Simulation summary

TaNb₂VO₁₀ (space group Pm), +0.75% [100] uniaxial strain
functional: PBE+D3(BJ)
remark: doubtful
hole eff. mass (directional harmonic avg.): 2.147 mₑ

ordered PbS₀.₃₇₅Se₀.₆₂₅ (space group Pm), -1.6% (001) biaxial strain
functional: optB88-vdW
remark: doubtful
hole eff. mass (directional harmonic avg.): 0.144 mₑ

SnSi₅C₆ (space group P3m1)
functional: LAK
hole eff. mass (directional harmonic avg.): 0.625 mₑ

GeSiN₂O (space group P2₁), -1.5% (100) biaxial strain
functional: PBE
remark: doubtful
hole eff. mass (directional harmonic avg.): 1.905 mₑ

BaPbTiSnO6 (space group P42/mmc)
functional: PBE
remark: doubtful
hole eff. mass (directional harmonic avg.): 1.566 mₑ

La₂GeCl₂ (space group R3̄m)
functional: r2SCAN+D3(BJ)
hole eff. mass (directional harmonic avg.): 0.879 mₑ
polycrystalline shear modulus in the Voigt-Reuss-Hill approximation: 15.32 GPa
polycrystalline Young's modulus (Hill): 38.70 GPa
C11: 81.03 GPa
C12: 22.62 GPa

zinc-blende GaN (space group F-43m)
functional: PBEsol
hole eff. mass (directional harmonic avg.): 0.352 mₑ
measured: GaN (hexagonal, P63mc): hole mass = 0.6 m_e (298 K)

Ga₄PAs₂Sb (space group Pmm2)
functional: LDA
remark: doubtful: the gap is so narrow that the bands may be inverted
hole eff. mass (directional harmonic avg.): 0.062 mₑ

indium trifluoride (space group Pm3̄m), -1.2% (001) biaxial strain
functional: LDA
remark: doubtful
hole eff. mass (directional harmonic avg.): 2.857 mₑ

La2NAs (space group P3m1)
functional: LDA
hole eff. mass (directional harmonic avg.): 0.786 mₑ

ilmenite-type zinc tin trioxide (space group R3̄)
functional: optB88-vdW
hole eff. mass (directional harmonic avg.): 2.762 mₑ

orthorhombic tridymite (silicon(IV) oxide) (space group C222₁), -1.5% [010] uniaxial strain
functional: PBEsol
remark: doubtful
hole eff. mass (directional harmonic avg.): 2.232 mₑ

ordered Ba₀.₇₅Sr₀.₂₅O (space group Pm3̄m), +4.5% strain along [001], no Poisson relaxation
functional: optB88-vdW
hole eff. mass (directional harmonic avg.): 0.949 mₑ
strain energy per atom: 16.50 meV per atom
uniaxial stress (tension positive): 5.155 GPa

WZ aluminium arsenide
functional: PBE
hole eff. mass (directional harmonic avg.): 0.274 mₑ
polycrystalline shear modulus in the Voigt-Reuss-Hill approximation: 38.42 GPa
polycrystalline Young's modulus (Hill): 96.85 GPa
C11: 123.8 GPa
C12: 45.29 GPa
measured: AlAs (F-43m): shear modulus = 42.4 GPa, Young's modulus = 116 GPa

KNbO3 (space group P4mm), -2.25% uniaxial strain along [110], other dimensions held
functional: LDA
remark: doubtful
hole eff. mass (directional harmonic avg.): 1.447 mₑ

C40 chromium disilicide, +2.4% [0001] uniaxial strain
functional: PBEsol
hole eff. mass (directional harmonic avg.): 1.106 mₑ
strain energy per atom: 7.479 meV per atom
uniaxial stress (tension positive): 8.489 GPa
measured: unstrained CrSi2 (C40, P6222): hole mass = 5 m_e (density-of-states, approximate)

Bi₆Se₂Te₇ (space group C2/m)
functional: r2SCAN+rVV10
hole eff. mass (directional harmonic avg.): 0.205 mₑ

ScSb₃Se₃Te₃ (space group Cm)
functional: LDA
remark: doubtful
hole eff. mass (directional harmonic avg.): 0.255 mₑ

cubic perovskite cesium trifluorozincate
functional: LDA
remark: doubtful
hole eff. mass (directional harmonic avg.): 1.148 mₑ

beta-K₂Hg₃Sn₂S₈
functional: r2SCAN+D3(BJ)
hole eff. mass (directional harmonic avg.): 0.888 mₑ

BiSbS₃ (space group C2), +3% (001) biaxial strain
functional: r2SCAN+D4
hole eff. mass (directional harmonic avg.): 0.960 mₑ
strain energy per atom: 4.815 meV per atom
average of the two in-plane principal stresses (tension taken as positive): 0.905 GPa

Ba3HfTi2O9 (space group Pmm2), +0.8% biaxial strain in the (001) plane
functional: PBE
remark: doubtful
hole eff. mass (directional harmonic avg.): 1.319 mₑ

InGaB₂N₄ (space group P4̄2m)
functional: PBE
hole eff. mass (directional harmonic avg.): 0.477 mₑ
polycrystalline shear modulus in the Voigt-Reuss-Hill approximation: 131.2 GPa
polycrystalline Young's modulus (Hill): 328.7 GPa
C11: 333.1 GPa
C12: 153.3 GPa

TiWO5 (space group C2), on the lattice of HfWO5
functional: r2SCAN
hole eff. mass (directional harmonic avg.): 2.450 mₑ

MoSSe (space group P6̄m2), +1% [112̄0] uniaxial strain
functional: GFN1-xTB (tight binding)
remark: doubtful: it relaxed to a cell whose proportions differ from the given one's by over 8%
hole eff. mass (directional harmonic avg.): 1.443 mₑ
strain energy per atom: 0.741 meV per atom
uniaxial stress (tension positive): 1.224 GPa

Ge9Si (space group Imm2)
functional: PBE+rVV10L
remark: doubtful: the gap is so narrow that the bands may be inverted
hole eff. mass (directional harmonic avg.): 0.038 mₑ

HgZn₅Se₆ (space group Pm), (001) plane strained biaxially by +2%, remaining dimensions unchanged
functional: PBEsol
hole eff. mass (directional harmonic avg.): 0.155 mₑ
strain energy per atom: 7.689 meV per atom
average of the two in-plane principal stresses (tension taken as positive): 2.683 GPa

CsRbGe₂Cl₆ (space group Pm)
functional: PBE
remark: doubtful
hole eff. mass (directional harmonic avg.): 2.179 mₑ

Mg2SiGeO6 (space group R3)
functional: PBEsol
hole eff. mass (directional harmonic avg.): 2.190 mₑ

Ba₂TiSnO₆ (space group P4/mmm)
functional: PBE
remark: doubtful
hole eff. mass (directional harmonic avg.): 1.300 mₑ

Hf₃S₄Se₂, atomically thin sheet, biaxial strain ε∥ = +1.5%
functional: PBEsol
hole eff. mass (directional harmonic avg.): 0.218 mₑ

ordered Si₀.₂₅Ge₀.₇₅O₂ (space group C2)
functional: GLLB-SC
hole eff. mass (directional harmonic avg.): 3.333 mₑ